First-principles data

Crystal & Space group & Theory & Energy relative to the composition-weighted average of TiO$_{2}$ and SnO$_{2}$ in their I41/amd forms [meV/atom] \\
\hline
SnTiO$_{4}$ & I$\bar{4}$m2, #119 & RPA@r²SCAN & 38.75 \\